Computed values

Sn2Ge2Te3Se [Cm] | MACE-MPA-0 (machine-learned potential) (remark: doubtful: the cell and its end members may not have kept one structure) | mixing energy relative to SnGeTe2 and SnGeSe2 in the Cm structure: 2.099 meV atom⁻¹